When monoclinic Ba<sub>2</sub>CN<sub>2</sub>ICl in Cm, No. 8 is calculated with r²SCAN+rVV10, the shortest C–N distance is 1.23 Å, the shortest Ba–N distance is 2.71 Å, the shortest Ba–Cl distance is 3.10 Å and the shortest Ba–I distance is 3.46 Å.
We ran r²SCAN+rVV10 on orthorhombic ZrLi<sub>2</sub>Cs<sub>2</sub>Te<sub>4</sub> in C222, No. 21 and found that its ΔE<sub>f</sub> is -1.24 eV/atom.
When orthorhombic SnScF<sub>5</sub> in Immm, No. 71 is calculated with r2SCAN meta-GGA, the incompressibility is 70 GPa.
We ran r2SCAN meta-GGA on V4Rh3Ir2 in C2/m and found that its number of electrons in occupied 3d states per V atom is 3.8, its DOS-weighted average of E − E<sub>F</sub> over occupied V 3d states is -2.10 eV, its number of electrons in occupied 4d states per Rh atom is 8.2, its DOS-weighted average of E − E<sub>F</sub> over occupied Rh 4d states is -3.19 eV, its number of electrons in occupied 5d states per Ir atom is 7.9 and its DOS-weighted average of E − E<sub>F</sub> over occupied Ir 5d states is -3.56 eV.
When orthorhombic IrRh<sub>5</sub>W<sub>2</sub> in Amm2, No. 38 is calculated with r2SCAN meta-GGA, the DOS at the Fermi level (SOC included) is 0.73 per eV per atom and the cohesive energy with SOC is 6.28 eV/atom.
We ran r2SCAN meta-GGA on Na2PrHoS4 in P2/m and found that its V/N is 23.6 A^3/atom.
We ran r2SCAN meta-GGA on tetragonal AlNb<sub>5</sub>Ta<sub>2</sub> in I4/mmm, No. 139 and found that its average Bader charge of Ta is -0.11 e, its average Bader charge of Nb is 0.09 e and its average Bader charge of Al is -0.21 e.
When monoclinic TiZn<sub>2</sub>F<sub>8</sub> in C2/m, No. 12 is calculated with r2SCAN meta-GGA, the incompressibility is 78 GPa.
We ran r²SCAN+rVV10 shifted to the HSE06 gap on KBSe4 in C2/c and found that its calculated absorption onset relative to the band gap is 0.08 eV, its photon energy at which the direct absorption coefficient reaches 10 μm⁻¹ is 2.66 eV, its 589 nm absorption coefficient due to k-conserving transitions is 0.00 per μm and its ideal PCE at 0.5 μm absorber thickness (direct transitions only) is 16.4 %.
Experiment gives SrIn2O4 (tunnel structure, Pnma) a band gap of 3.6 eV. When SrIn2O4 in Fd-3m is calculated with HSE06 hybrid DFT, the calculated minimum direct band gap is 3.30 eV and the calculated band gap with SOC is 3.29 eV.
When monoclinic YTaP<sub>2</sub>O<sub>12</sub>S in Cc, No. 9 is calculated with r2SCAN meta-GGA, the average Bader charge of Y is 2.39 e, the average Bader charge of Ta is 3.14 e, the average Bader charge of P is 3.91 e, the average Bader charge of S is 4.17 e and the average Bader charge of O is -1.46 e.
When orthorhombic CuY<sub>2</sub>N in Cmcm, No. 63 is calculated with r2SCAN meta-GGA, the Bader volume averaged over Y sites is 15.7 Å^3, the Bader volume averaged over Cu sites is 23.9 Å^3 and the Bader volume averaged over N sites is 16.4 Å^3.